Formula  Symmetry  System  Functional  Density [g/cm³]  Mean distance to the nearest neighbour [Å]
MgMnZnN3  Cc  spins alternating (001) planes  DFT-PBE  4.400  1.862